HSE gives the neutral hydrogen interstitial in AgGeAsO5 (No. 15) (supercell size: 32 atoms, reference: pure elements) (remark: doubtful: it includes the strain energy of another functional's geometry) a formation energy of 1.21 eV.